DFT results

crystal; space group; system; method; remark; result
anatase titanium dioxide; I4_1/amd, tetragonal; chlorine interstitial migration, path: the lowest for long-range travel within one plane, charge +1; DFT-PBEsol; "a rival form or path lies close; not checked against measurements"; "migration volume (positive if pressure raises the barrier) 4.9 Å^3; strain derivative of the migration barrier for biaxial strain in the (001) plane (tensile positive) 12 meV/%; lower limit over orientations of the slope of hopping barrier versus tensile strain, uniaxial loading along [100] -123 meV/%; largest (most positive) strain coefficient of the migration energy among orientations, under uniaxial tension along [100] 133 meV/%"
glassy Si2N2O; -; reaction Si-O + H2O → Si-OH + H-O of one molecule with one Si-O bond, at one 1.63 Å bond picked for a low transition state, with the attacked Si bonded to 3 O and 1 N, and the leaving O to 2 Si at an angle of 120° to the bond; PBE0-D3(BJ) on r2SCAN+rVV10 geometries; "a learned potential made the glass; the attacked bond doesn't fully break"; "calculated E_g (Γ point, TS) 5.93 eV; calculated band gap E_g of the simulation cell (Γ point, product) 5.98 eV"
unsupported 6-cation-layer HfO2 (001) slab cleaved from the tetragonal P42/nmc phase; -; indexed on a 3.6 × 3.6 × 5.2 Å cell, bare; one-shot HSE06 on r2SCAN+rVV10 orbitals and geometries; "not checked against measurements; the k-mesh can miss a band edge"; "VBM depth below the mean vacuum level of the two faces 8.46 eV; electron affinity averaged over both surfaces 2.96 eV; calculated energy band gap (counting any surface states) 5.50 eV"
(110) face of silicon capped with chlorine atoms; -; "reaction GeH4(g) + Cl* → GeH3* + HCl(g) (exchange with a surface group; the two bonds swap partners) at a surface Si atom, 1.25 nm² cell"; ωB97M-V//r2SCAN+rVV10 with a CCSD(T) cluster correction; "not checked against measurements; includes a rearrangement after desorption; includes the strain of a crowded layer"; ΔE‡_overall, largest rise from any state to a subsequent one, desorption step included 3.68 eV
low quartz (silica); -; Pd_Si, in its lowest form at each charge; DFT (r2SCAN); "the supercell may bias an open shell's anisotropy; not checked against measurements"; "lowest diagonal component of the elastic dipole tensor in its principal axes, for charge state +1 and a Fermi level at the valence band edge (positive if it swells the crystal) -4.5 eV; P_2 (principal elastic dipole components ordered P_1 ≤ P_2 ≤ P_3, positive = expansive), q = +1, E_F = E_VBM -0.4 eV; most positive principal value of the elastic dipole tensor for charge state +1, Fermi level pinned at the VBM (positive for an expansive defect) 6.4 eV"
Al(EtCp) adsorbed on Al/Co-terminated CoAl(110); -; -; rev-vdW-DF2; -; "shortest Al–Co bond length between adsorbate and surface 2.38 Å; shortest Al_ads–Al_surf distance 2.79 Å; longest C-C bond length in the adsorbate 1.53 Å; d_max(Al-C) within the adsorbate 2.29 Å"
InGaZnO4 (amorphous, low density, 5.53 g/cm³); -; "H atom (of a hydroxyl; nearest O at 0.970 and 2.29 Å; its O has Zn at 1.99 Å (which has 4 O), Ga at 2.07 Å (5 O), In at 2.22 Å (3 O)) at interstitial H (charge -1; as a hydroxyl; nearest metals Zn at 2.5 Å, Ga at 2.6 Å, In at 2.7 Å, Zn at 2.8 Å and Ga at 3.0 Å)"; HSE06 on r2SCAN geometries; "such values missed their lab check, which had only other elements; a learned potential made the glass; the structure isn't a minimum in HSE06; metals trap two of the electrons, and in HSE06 such forms are almost never as stable as charge +1; includes a lasting rearrangement of the glass"; "²H quadrupole coupling C_Q (eQV_zz/h) 0.285 MHz; asymmetry parameter of the nuclear quadrupole interaction 0.02"
gaseous Mo(C6H6); -; name: (benzene)molybdenum; ωB97X-D3(BJ); -; Mo–C interatomic distance (central atom to ligand) 2.156 Å
Ru(10-15) with adsorbed CH3C(C)O; -; -; r2SCAN+rVV10//rev-vdW-DF2; the same calculation in rev-vdW-DF2 missed its lab check; E_f [CH4(g)/H2O(g)/H2(g) reference] 1.84 eV
H-covered 4H-SiC(0001); -; "reaction Al(CH3)3(g) + H* → Al(CH3)2* + CH4(g) (exchange with a surface group; the two bonds swap partners) at a surface Si atom, 0.98 nm² cell"; transition-state theory on r2SCAN+rVV10; not checked against measurements; "base-10 logarithm of the per-site rate (s⁻¹, per free site) of barrier crossing from the gas at 1 Torr and 1100 °C -4.8; base-10 logarithm of the per-site rate (s⁻¹, per free site) of barrier crossing from the gas at 1 Torr and 1350 °C -4.0; base-10 logarithm of the per-site rate (s⁻¹, per free site) of barrier crossing from the gas at 1 Torr and 1600 °C -3.4"
excess carbon atom in a-Ta36Si14N50; -; in one cell, at the highest saddle of the easiest endless path, with nearby atoms N 1.42, Si 1.83, Ta 2.10, Ta 2.11, Ta 2.26 Å away, without zero-point energy; PBEsol on rescaled r2SCAN geometries; "not checked against measurements; for H in metallic glasses such barriers are mostly above the measured ones; a learned potential made the glass"; activation energy of permeation (per atom, from diamond) 2.81 eV
free-standing (111) slab of polar orthorhombic (Pca21) Hf0.5Zr0.5O2 with 8 cation layers; -; polar axis c, Hf and Zr in alternate planes, with 4 H2O taken up on each face per 45 Å² cell; r2SCAN+rVV10; not checked against measurements; bulk energy of the parent phase with respect to monoclinic P21/c bulk 38.7 meV per cation
amorphous In-Ga-Zn oxide (In:Ga:Zn = 3:1:2); -; "In atom (neighbours O at 2.08, 2.13, 2.27, 2.29 and 2.32 Å; H at 1.95 Å; nearest metal Zn at 3.18 Å; 1.95 Å from the defect) at an O vacancy holding one H (charge +1; as H on metal; the missing O was bonded to 4 In; nearest metals In at 2.1 Å, In at 2.3 Å, In at 2.3 Å, In at 2.5 Å and Ga at 3.5 Å)"; HSE06 ΔSCF on r2SCAN geometries; "not checked against measurements; a learned potential made the glass; without the cell's charged background, about 0.2 eV higher per unit of positive charge"; E_B(In 3d) − ⟨E_B(In 3d, defect-free film)⟩ 0.26 eV
monoclinic zirconia; -; Cr_Zr; r2SCAN with HSE06 band edges; "such peaks were too low in GaN; this method missed its lab check on levels"; photoluminescence peak energy for radiative recombination of a conduction-band electron with the defect in charge state 0 2.21 eV
AlN(0001) with three NH2 and one NH3 per four surface Al atoms; -; reaction N-H* + RuCpEt(CO)2 → N-Ru(C5H5)(CO)2* + C2H6 (RuCpEt(CO)2 = dicarbonyl(cyclopentadienyl)(ethyl)ruthenium), 1.00 nm² cell; ωB97M-V//r2SCAN+rVV10; "not checked against measurements; the polar slab has an unscreened field"; "energy of the adsorbed products relative to the separated reactants 0.01 eV; reaction energy including product desorption, relative to the separated reactants 0.36 eV; reaction energy for desorption of the gaseous product 0.36 eV"
the Σ3 (11 11 -7)/(-1 -1 17)[1-10] asymmetric tilt grain boundary in fcc Al; -; -; RPBE; "not checked against measurements; a lower structure may exist"; W_sep 1.42 J m⁻²
gas-phase reaction BMe2(NHEt) → BHMe2 + HN=CHMe; -; -; transition-state theory on PBE0-D3(BJ); "not checked against measurements; the saddle lies below the separated products"; "base-10 logarithm of the high-pressure limiting rate constant (in s⁻¹) at 200 °C -12.7; base-10 logarithm of the high-pressure limiting rate constant (in s⁻¹) at 300 °C -8.2; base-10 logarithm of the high-pressure limiting rate constant (in s⁻¹) at 400 °C -5.0"
TiO2 in the rutile structure with Ce occupying 1 of the Ti sites in 8 formula units; -; stress-free, space group Cm, the ideal rutile cell's axes a ≤ b; DFT-PBEsol; "not checked against measurements; functionals disagree on how polar it is; undoped rutile TiO2 comes out much too soft; includes local shifts around the defects"; "mean polar displacement Δ_Ti along a 0.037 Å; site-averaged Ti polar displacement δ_b 0.037 Å; avg. Ti polar shift ∥ c 0.016 Å"
reaction Ta((CH3)3CNH)(NH2)* + H* → Ta(NH2)* + (CH3)3CNH2* on N-terminated ε-TaN(10-11); -; -; RPBE//rev-vdW-DF2; this method puts whole depositions too far uphill; surface reaction energy ΔE, each adsorbate in its own cell 0.91 eV
aqueous cleavage of the Zn-O bond of Zn(OH)(H2O)2-OGa(OH)2(H2O) (a cluster model of an oxide of In, Ga, Zn or Sn, such as IGZO or ITO) by H2O2 (keeping its O-O bond); -; 3 further explicit waters, etchant at 1 mol/L, a path on which the metal first binds the new group; r2SCAN-D4/SMD//B3LYP-D4; "this method missed its lab check; the metal has fewer neighbors than in many solids, so may react far more easily than its film; the metal may hold too few waters; ωB97M-V's barriers on metals are below measured ones; forms with a further bridge, which can be much lower, were left out"; "free energy of activation ΔG_act (25 °C, max. rise from reactants or any prior minimum) 16.1 kJ/mol; log10 of the Eyring rate constant per bond (s⁻¹) at 25 °C and 1 M etchant 10.0"
gas-phase reaction HfCl3(NEt2) → HfHCl3 + EtN=CHMe; -; -; ωB97M-V//PBE0-D3(BJ); not checked against measurements; "enthalpy change of the reaction at 298 K 207.2 kJ/mol; ΔG_r at 298 K and 1 bar 154 kJ/mol; ΔG_r at 500 K and 1 bar 115 kJ/mol; ΔG_r at 700 K and 1 bar 76 kJ/mol"
monoclinic Ni4B3; C2/c, monoclinic; r2SCAN structure, axes b < a < c; r2SCAN + Boltzmann transport with a constant mean free path; not checked against measurements; "transverse orbital magnetoresistance Δρ/ρ at Bλ = 100 T nm (averaged over three axes) 1.9 %; transverse orbital magnetoresistance Δρ/ρ at Bλ = 1000 T nm (averaged over three axes) 47 %; longitudinal orbital MR (three-axis average, field × mean free path = 100 T nm) 1.2 %; longitudinal orbital MR (three-axis average, field × mean free path = 1000 T nm) 24 %"
pair of neutral N and Pb atoms in vacuum; -; lowest electronic state found, relative to the separate atoms; scalar-relativistic MP2; "not checked against measurements; lacks spin-orbit coupling, which matters here"; "interatomic potential at 0.8 Å 183.3 eV; interatomic potential at 0.9 Å 113.6 eV; interatomic potential at 1 Å 70.54 eV; interatomic potential at 1.1 Å 43.23 eV; interatomic potential at 1.2 Å 25.64 eV; interatomic potential at 1.3 Å 14.36 eV"
aluminum at the coincidence-lattice interface of rhodium (111) with the titanium-terminated (111) face of TiN; -; one solute atom per 1.00 nm², matched at 16:13 surface cells, rotated by 13.9°, TiN strained by -0.4% and -0.4%; RPBE; "the same calculation in r2SCAN missed its lab check; an idealized interface, with no sites tried inside the TiN; the conductor would break within itself first"; Rice-Wang ΔW_sep per solute, solute retained on the cleaved TiN surface (< 0 embrittling) 1.89 eV
one Ne atom on free-standing monolayer 1H-WS2 with two S vacancies, one in each face and as close as they can be; -; at the transition state for passing through; r2SCAN+rVV10; "bonds of the sheet break open; new bonds form within the sheet"; "host-sheet strain energy E_strain 5.18 eV; net magnetic moment 0.00 μB"
amorphous In-Zn oxide (In:Zn = 2:1); -; "Zn atom (bonded to 4 O; 2.98 Å from the defect) at interstitial H (charge +1; as a hydroxyl; nearest metals In at 2.6 Å, In at 2.6 Å, Zn at 2.7 Å, Zn at 2.8 Å and Zn at 3.0 Å)"; LAK on r2SCAN geometries; "such values missed their lab check; a learned potential made the glass; includes a lasting rearrangement of the glass"; zinc-67 quadrupolar coupling C_Q 23.6 MHz
cubic molybdenum; Im-3m, cubic; freestanding 0.22 nm thick membrane with (110) surface orientation, made, 1 atomic layer; DFT (r2SCAN); "this method missed its lab check on elements' work functions; the relaxation wasn't fully converged; magnetic here, unlike the bulk, perhaps spuriously"; WF 5.05 eV
O-deficient orthorhombic Pca2_1 ZrO2 with uncompensated vacancies on 1.56% of the O sites; -; stress-free, Zr32O63 cell, single domain, axis 1 the long one and 3 along the polarization as counted from fluorite; hybrid DFT (HSE06); not checked against measurements; "elastic modulus C44 89 GPa; elastic modulus C55 83 GPa; elastic modulus C66 123 GPa"
polar orthorhombic (Pca21) HfO2 with Ba on 6.25% of the cation sites and compensating vacancies on 3.12% of the O sites; -; stress-free, one quasi-random Hf30Ba2O62 cell; hybrid DFT (HSE06); not checked against measurements; tr(ε_∞)/3 4.37
SiCl4 on Si-terminated TiSi(210) (b < c < a setting); -; -; r2SCAN+rVV10//rev-vdW-DF2; the same calculation in rev-vdW-DF2 missed its lab check; "surface binding energy of the adsorbate, E_b (negative if bound) -0.58 eV; E_f [HCl(g)/SiH4(g)/H2(g) reference] -3.90 eV"
a-Si3N4 with 4.3 NH2/nm² and 4.3 NH/nm²; -; "reaction [C2H3O2]* + HfCp2Cl2 → Cl* + [C2H3O2]Hf(C5H5)2Cl (HfCp2Cl2 = dichlorobis(cyclopentadienyl)hafnium) at a full inhibitor layer of acetic acid (bound by AcOH + NH2* → C2H3O2* + NH3; 4.3 per nm²), 1.16 nm² cell"; r2SCAN+rVV10; "not checked against measurements; its edge-sharing tetrahedra may be unusually reactive; one patch of a glass that a learned potential made; the slab has a lower form"; reaction energy including product desorption, relative to the separated reactants 1.45 eV
the gas-phase dissociation TaHCl2 → TaCl2 + H; -; -; CCSD(T)//ωB97X-D3(BJ); "not checked against measurements; a ground state's spin is unsure"; bond cleavage energy at 0 K 3.05 eV